Co (cobalt) in Fm-3m, Rh_Co defect by DFT (PBEsol) (remark: the same calculation in RPBE missed its lab check) => Ω_rel 4.2 Å3, slope of the defect formation energy versus biaxial strain in the (111) plane (tensile positive) -92 meV/%, slope of defect formation energy vs. axial tensile strain, uniaxial stress in the [100] direction -17 meV/%
hexagonal lanthanum oxide, Mn_La defect, global-minimum configuration found for each charge state by DD-r²SCAN (remark: not checked against measurements) => Ω_rel at q = 0 -5.4 Å3
bixbyite In2O3 in Ia-3, Pd on In's site, in its lowest form at each charge by HSE06 hybrid DFT (remark: not checked against measurements) => Ω_rel at q = 0 -3.7 Å3
zinc-blende SiGe in F-43m, Mn_Si defect, ordered alloy, ground-state structure in each charge state by r2SCAN meta-GGA (remark: not checked against measurements) => relaxation volume of the defect with charge -1, electron chemical potential at the VBM 5.0 Å3, ΔV_rel (q = -1, EF = EC) 7.8 Å3, strain derivative of the defect formation energy, dE_f/dε, for biaxial tension in the (001) plane, q = -1, EF at the VBM -34 meV/%, strain sensitivity of the defect formation energy under [110] uniaxial tensile stress, signed minimum over orientations (q = -1, Fermi level at VBM) -16 meV/%, upper limit over orientations of the formation energy vs. tensile strain slope, uniaxial stress along [110], charge -1, Fermi energy at the valence band edge -16 meV/%
diamond cubic silicon, N_Si-Zn_Si pair, global-minimum configuration found for each charge state by DD-r²SCAN => Ω_rel at q = 0 -22.1 Å3, lowest (most negative or least positive) strain derivative of the formation energy among defect orientations, (001) biaxial tension, q = 0 131 meV/%, max. slope of formation energy vs. (001) biaxial tensile strain across orientational variants of the defect, charge 0 194 meV/%, strain derivative of the defect formation energy for uniaxial stress along [110] (tensile strain positive), charge state 0, minimum over defect orientations 50 meV/%, strain derivative of the defect formation energy for uniaxial stress along [110] (tensile strain positive), charge state 0, maximum over defect orientations 132 meV/%
diamond-cubic germanium, As_Ge-F_i pair, global-minimum configuration found for each charge state by HSE06 hybrid DFT => Ω_rel at q = 0 8.8 Å3, rate of change of formation energy with (001) in-plane biaxial tensile strain at charge 0 -52 meV/%, strain derivative of the defect formation energy for uniaxial stress along [110] (tensile strain positive), charge state 0, minimum over defect orientations -29 meV/%, strain derivative of the defect formation energy for uniaxial stress along [110] (tensile strain positive), charge state 0, maximum over defect orientations -22 meV/%
wurtzite GaN in P63mc, Tc on Ga's site, in its lowest form at each charge by r2SCAN meta-GGA (remark: not checked against measurements) => relaxation volume of the defect with charge +1, electron chemical potential at the VBM 3.9 Å3, ΔV_rel (q = +1, EF = EC) 9.6 Å3, strain derivative of the defect formation energy, dE_f/dε, for biaxial tension in the (001) plane, q = +1, EF at the VBM -129 meV/%, strain sensitivity of the defect formation energy under [100] uniaxial tensile stress, signed minimum over orientations (q = +1, Fermi level at VBM) -48 meV/%, upper limit over orientations of the formation energy vs. tensile strain slope, uniaxial stress along [100], charge +1, Fermi energy at the valence band edge -41 meV/%
alpha-alumina, Si_Al defect, global-minimum configuration found for each charge state by r2SCAN meta-GGA (remark: not checked against measurements) => relaxation volume of the defect with charge +1, electron chemical potential at the VBM -2.4 Å3, ΔV_rel (q = +1, EF = EC) 5.6 Å3, strain derivative of the defect formation energy, dE_f/dε, for biaxial tension in the (001) plane, q = +1, EF at the VBM 148 meV/%, strain sensitivity of the charged-state formation energy at the VBM, q = +1, uniaxial tensile stress along [100], signed per unit tensile strain 52 meV/%